crystal  case  functional  remark  integrated s spin density within the atom's PAW sphere [electrons]
low-density amorphous InGaZnO4 (5.24 g/cm³)  H atom (neighbours Zn at 1.54 Å (which has 3 O), In at 2.31 Å (6 O); nearest O at 2.47 and 2.55 Å) at an O vacancy holding one H (charge 0; as H on metal; the missing O was bonded to 2 In and 1 Zn; nearest metals In at 1.8 Å, In at 1.9 Å, Zn at 2.2 Å, Zn at 2.5 Å and In at 3.5 Å)  DFT (r2SCAN)  a learned potential made the glass; this form is never the stable one in HSE06  0.003